First-principles data

Q: What does transition-state theory on optB88-vdW//r²SCAN+rVV10 give for (cyclopentadienyl)tris(dimethylamido)hafnium adsorbed on a full inhibitor layer of 1,3-dimethylimidazol-2-ylidene (bound by IMe → C5H7N2* + ½ H2; 3.4 per nm²) on bare W(110) (1.48 nm² cell) (remark: not checked against measurements; with estimated vibrations)?
A: The activation energy for molecular desorption from the Arrhenius equation at 250 °C is 0.89 eV, the base-10 logarithm of the rate constant for desorption of the intact molecule in s⁻¹ at 150 °C is 8.4, the base-10 logarithm of the rate constant for desorption of the intact molecule in s⁻¹ at 250 °C is 10.5 and the base-10 logarithm of the rate constant for desorption of the intact molecule in s⁻¹ at 350 °C is 11.9.

Task: estimate the transition-state theory on HSE06-D3(BJ)//r²SCAN+rVV10 result for (cyclopentadienyl)tris(dimethylamido)hafnium adsorbed on a full inhibitor layer of acetic acid (bound by AcOH + OH* → C2H3O2* + H2O; 3.4 per nm²), less one molecule per cell, on amorphous SiO2 with 4.1 OH/nm² (1.45 nm² cell) (remark: not checked against measurements; one patch of a glass that a learned potential made; the slab has a lower form; with estimated vibrations).
Answer: activation energy for molecular desorption from the Arrhenius equation at 250 °C 0.85 eV, base-10 logarithm of the rate constant for desorption of the intact molecule in s⁻¹ at 150 °C 8.9, base-10 logarithm of the rate constant for desorption of the intact molecule in s⁻¹ at 250 °C 10.9 and base-10 logarithm of the rate constant for desorption of the intact molecule in s⁻¹ at 350 °C 12.2